Calculated properties

Within RPBE//rev-vdW-DF2, Ru(10$\bar{1}$1): cyclo[C(CC)CHCHCCHCH]* → cyclo[C(CC)CCHCCHCH]* + H* (remark: not checked against measurements) is found to have a reaction energy for separately adsorbed reactants and products of 0.16 eV.
Within optB88-vdW//rev-vdW-DF2, the reaction Al(CH3)2* + MoO2Br2* → Al(CH3)2Br* + MoO2Br* on Mo(111) (remark: this method puts whole depositions too far uphill) is found to have a reaction energy for separately adsorbed reactants and products of -0.39 eV.
The reaction O-H* + HfCp2Me2 → O-Hf(C5H5)2Me* + CH4 (HfCp2Me2 = bis(cyclopentadienyl)dimethylhafnium) on methylated amorphous SiO2 (a model of SiOCH), with 2.8 Si-CH3 and 1.4 OH per nm² (1.45 nm² cell) was studied in r2SCAN+rVV10 (remark: not checked against measurements; one patch of a glass that a learned potential made; the slab may have a lower form), where its reaction energy with the products still adsorbed, referenced to the separated reactants equals -2.77 eV, its E(separated products) − E(separated reactants) equals -2.61 eV and its energy cost of desorbing the volatile by-product equals 0.16 eV.
Within rev-vdW-DF2, the decomposition of surface-bound COOH to surface-bound COH and oxygen adatom on Rh(211) (remark: not checked against measurements) is found to have a reaction energy for separately adsorbed reactants and products of 0.03 eV.
Within optB88-vdW//rev-vdW-DF2, the reaction Mo(Cp)* → Mo* + (Cp)* on Mo/N-terminated β-Mo2N(001) (remark: this method puts whole depositions too far uphill) is found to have a reaction energy for separately adsorbed reactants and products of 0.88 eV.
SiBr$_{4}$* dissociation into SiBr$_{3}$* and Br* on the Si-terminated C49-TiSi$_{2}$(021) surface (a < c < b) was studied in r2SCAN+rVV10//rev-vdW-DF2 (remark: not checked against measurements), where its reaction energy for separately adsorbed reactants and products equals -1.52 eV.
Within r2SCAN+rVV10//rev-vdW-DF2, Ir(CH$_{2}$CHCHCH$_{2}$)_ads → Ir_ads + CH$_{2}$CHCHCH$_{2}$_ads on iridium (211) (remark: this method puts whole depositions too far uphill) is found to have a reaction energy for separately adsorbed reactants and products of -0.02 eV.